Simulation summary

r²SCAN gives SrMnRuAs2 (space group P4/nmm) a density of 6.22 g/cm³, a cohesive energy of 4.25 eV/atom and a states at Fermi level of 0.292 per eV per atom.

r²SCAN gives KMnCuAs2 (space group I-4m2) a volume of 22.0 Å³ per atom.

r²SCAN predicts that Rb2AgIrF6 (space group Fm-3m) has an electronic permittivity by r2SCAN of 2.79.

r²SCAN gives Rb2Co3O2(SO4)2 (space group C2/m) a volume of 21.2 Å³ per atom.

r²SCAN predicts that CaCr3O4 (space group Pm-3n) has a volume of 11.3 Å³ per atom.

r²SCAN+U gives NaBiNi2O6 (space group P312) an energy of formation of -1.14 eV per atom.

DD-RSH-CAM with spin-orbit coupling gives Tl3BSe3 (space group P21/m) a calculated excess of the least direct gap over the band gap by DD-RSH-CAM of 0.16 eV.

PBE gives TiIr (space group P4/mmm) a density of 13.20 g/cm³, an energy above competing phases of -80 meV/atom, a cohesive energy of 7.16 eV/atom and a states at Fermi level of 1.06 per eV per atom.

r²SCAN+rVV10 predicts that CsNbMo2S6 (space group P-62m) has a shear modulus of 24 GPa and a Young's modulus of 62 GPa.

PBE gives Lu3ScPt5 (space group P-62m) a volume of 19.5 Å³ per atom.

PBE gives MgTi2B2O (space group Cmmm) a net moment of 0.00 μB per atom.

PBE gives Sm2ZrN3 (space group C2/m) a shear modulus of 123 GPa and a Young's modulus of 300 GPa.